Si(100)-(2×1), with one H on each dimer atom, band of the antisymmetric N-C stretch of CH3 bonded to N (mixed with the rock of CH3 bonded to N; 2 modes per cell) at the reacting site after the step Si-H* + HfCp(NMe2)3 → Si-Hf(C5H5)(NMe2)2* + HNMe2, 1.2 nm² cell / r2SCAN+rVV10 (remark: not checked against measurements; this method's intensities are noisy on Si and Ge, and weak ones by twofold or more; the product may have lower forms) / infrared intensity I⊥ (per cell, field perpendicular to the surface plane) 15 km/mol
amorphous SiO2 surface model (OH coverage = 4.1 nm⁻²), band of the symmetric C-H stretch of CH2 bonded to C and Si (mixed with the symmetric C-H stretch of CH2 bonded to two C; one mode per cell) at the reacting site after the step O-H* + Si(nPr)Cl3 → O-Si(nPr)Cl2* + HCl, 1.5 nm² per periodic cell / DFT-PBEsol (remark: not checked against measurements; one small patch, and a learned potential made the glass; the product may have lower forms; rough, from few k-points) / infrared band strength per cell, summed over the two in-plane axes 2.9 km/mol
dimerized Ge(100)-(2×1) slab with one Ge–OH and one Ge–H bond per dimer (all Ge–OH on the same side of the row), band of the Ge-O stretch of O bonded to Ge and Hf (mixed with the Hf-O stretch of O bonded to Ge and Hf; one mode per cell) at the reacting site after the step O-H* + Hf(NEtMe)4 → O-Hf(NEtMe)3* + HNEtMe, 1.3 nm² per periodic cell / DFT-PBEsol (remark: not checked against measurements; the product may have lower forms) / infrared intensity I⊥ (per cell, field perpendicular to the surface plane) 190 km/mol
β-Si3N4(0001) with 6.0 NH2 and 6.0 NH per nm², band of the symmetric N-C stretch of CH3 bonded to N (mixed with the rock of CH3 bonded to N; 2 modes per cell) at the reacting site after the step N-H* + HfCp(NMe2)3 → N-Hf(C5H5)(NMe2)2* + HNMe2, 1.5 nm² cell / r2SCAN+rVV10 (remark: not checked against measurements; the product may have lower forms) / infrared intensity I⊥ (per cell, field perpendicular to the surface plane) 10 km/mol
4H-SiC(0001), with one OH on each top Si atom, band of the O-H stretch of hydrogen-bonded OH bonded to Si (12 modes per cell), 1.0 nm² cell / rev-vdW-DF2 (remark: not checked against measurements; an idealized termination) / infrared intensity I⊥ (per cell, field perpendicular to the surface plane) 110 km/mol
bare Mo(110) surface, band of the S-C stretch of CH2 bonded to C and S (mixed with the skeletal bend at Mo bonded to 10 Mo and S; one mode per cell) at the reacting site after the step EtSH → SEt* + H* (EtSH dissociates at a bond to H), 1.1 nm² per periodic cell / DFT-PBEsol (remark: not checked against measurements; the product may have lower forms) / infrared intensity I⊥ (per cell, field perpendicular to the surface plane) 1.3 km/mol
hydroxylated m-HfO2(-111) with 2.3 terminal and 2.3 bridging OH groups per nm², band of the O-H stretch of weakly hydrogen-bonded OH bonded to two Hf (one mode per cell) at the reacting site after the step O-H* + HfI4 → O-HfI3* + HI, 1.3 nm² per periodic cell / DFT-PBEsol (remark: not checked against measurements; the product may have lower forms; rough, from few k-points) / infrared band strength per cell, summed over the two in-plane axes 150 km/mol
hydroxyl-terminated α-Al2O3(0001) (15.3 μ-OH/nm²), band of the C-H stretch of CH bonded to two C and Hf (the lower in wavenumber of 2 such; one mode per cell) at the reacting site after the step O-H* + Hf(MeCp)2Me(OMe) → O-Hf(MeCp)2(OMe)* + CH4, 1.4 nm² per periodic cell / r2SCAN+rVV10 (remark: not checked against measurements; the product may have lower forms) / infrared intensity I⊥ (per cell, field perpendicular to the surface plane) 1.3 km/mol